r²SCAN-L gives Cu replacing Ge in Ga₃CoSc₃Ge₂ (P31m, #157) (1 out of 6) (remark: doubtful: it includes the strain energy of another functional's geometry) an energy of substitution of 0.4 eV.
HSE06 predicts that Be substituting for Ir in IrO2 (P42/mnm) (1 in 8) has an energy of substitution of -1.7 eV.
BEEF-vdW gives Ru replacing Rh (next to 8 Ti) in Rh₂MoTi₃ (P3̄m1, #164) (1 out of 12) (remark: doubtful: it includes the strain energy of another functional's geometry) an energy of substitution of 0.2 eV.
HSE06 gives B replacing C (site 1 of 4) in ordered Sn₀.₁₂₅Si₀.₈₇₅C (C2, #5) (1 out of 24) (remark: doubtful: the cell isn't fully relaxed) an energy of substitution of 2.5 eV.
PBEsol gives Cl substituting for O in NbO (Pm-3m) (1 in 12) (remark: doubtful) an energy of substitution of 5.1 eV.
HSE06+D3(BJ) predicts that Se replacing I in ZrIBr₂ (Amm2, #38) (1 out of 8) has an energy of substitution of 0.1 eV.
HSE06 predicts that Ni replacing Si in Sc₃Si₂ (P4/mbm, #127) (1 out of 12) has an energy of substitution of 1.0 eV.
GAM predicts that Lu replacing Zr (site 1 of 4) in Zr₅Te₆ (P3̄m1, #164) (1 out of 15) (remark: doubtful: it includes the strain energy of another functional's geometry) has an energy of substitution of 0.2 eV.
r2SCAN predicts that Li replacing Na in Na₂CsH₃ (Immm, #71) (1 out of 18) has an energy of substitution of -0.1 eV.
SevenNet-0 (machine-learned potential) predicts that Be replacing Ga in SC16 GaAs (1 out of 32) has an energy of substitution of 0.3 eV.
r2SCAN predicts that Ga substituting for Cd (site 3 of 3) in Cd3Zn2S3Te2 (Cm) (1 in 9) has an energy of substitution of 1.2 eV.
r2SCAN gives Mo replacing W in IrWO₆ (Fm3̄m, #225) (1 out of 4) (remark: doubtful: the cells may be in different spin or electronic states, so their differences needn't come from the stated change) an energy of substitution of 0.5 eV.
PBEsol gives In replacing Hg (site 2 of 2) in Zn₄Hg₃CdTe₈ (Pmm2, #25) (1 out of 6) an energy of substitution of 0.3 eV.
r2SCAN gives Y replacing La in Al₃Ni₂La (P6/mmm, #191) (1 out of 9) an energy of substitution of -0.3 eV.
HSE06 predicts that Ta substituting for Zr in MgZrAuAg (F-43m) (1 in 8) (remark: doubtful: it includes the strain energy of another functional's geometry) has an energy of substitution of 1.7 eV.
PBEsol predicts that Ag replacing Cu in FeInCu₂Se₄ (I4̄2m, #121) (1 out of 8) has an energy of substitution of 0.3 eV.
r2SCAN predicts that a substitutional Li dopant in Mo (1 out of 32) (remark: doubtful) has an energy of substitution of 1.2 eV.
r2SCAN predicts that B replacing C in rock-salt ThC (1 out of 16) has an energy of substitution of 1.1 eV.
r2SCAN predicts that Mg substituting for Sc (site 3 of 3) in Sc3InAl3N7 (Cm) (1 in 9) has an energy of substitution of 3.3 eV.
PBEsol predicts that Bi replacing Lu in scheelite-type VLuO₄ (I4₁/a, #88) (1 out of 8) has an energy of substitution of 6.2 eV.
MACE-MPA-0 (machine-learned potential) gives Bi substituting for Sn (site 2 of 2) in SnGe5 (P1) (1 in 6) an energy of substitution of 0.6 eV.
HSE06 predicts that Ca replacing Y (14-fold site) in Ag₅AuY₆ (P2/m, #10) (1 out of 12) has an energy of substitution of 0.3 eV.
PBEsol predicts that Ga replacing Sn (site 1 of 2) in a sheet of Sn₃Se₄ (1 out of 12) (remark: doubtful) has an energy of substitution of -0.1 eV.
PBEsol predicts that I substituting for Se (site 1 of 2) in Hf5S6Se4 (C2/m) (1 in 12) (remark: doubtful: it includes the strain energy of another functional's geometry) has an energy of substitution of 0.2 eV.
r²SCAN+rVV10 gives Cd substituting for Mg (site 1 of 2) in Mg3HfAu4 (P4/mmm) (1 in 12) an energy of substitution of 0.7 eV.
HSE06 gives Mg replacing vanadium in A15 IrV₃ (1 out of 24) an energy of substitution of 1.8 eV.
AM05 gives Bi replacing Ge in YGeS (I4/mmm, #139) (1 out of 10) (remark: doubtful: it includes the strain energy of another functional's geometry) an energy of substitution of 0.0 eV.
SevenNet-l3i5 (machine-learned potential) gives Cu replacing Au in AuBa (Pnma, #62) (1 out of 16) an energy of substitution of 1.4 eV.
HSE06 gives Au substituting for Cu in CuZrP2 (P4/nmm) (1 in 8) an energy of substitution of 1.0 eV.
TM gives B replacing Te (3-fold site) in Chevrel-phase Mo₃Te₄ (1 out of 16) (remark: doubtful: it includes the strain energy of another functional's geometry) an energy of substitution of 3.2 eV.
r²SCAN+D3(BJ) predicts that In replacing Mg in MgRb₃H₅ (I4/mcm, #140) (1 out of 4) has an energy of substitution of 2.5 eV.
PBEsol predicts that Li substituting for Pd (site 4 of 4) in Zr2Pd9Zn (P4/mmm) (1 in 36) has an energy of substitution of 0.0 eV.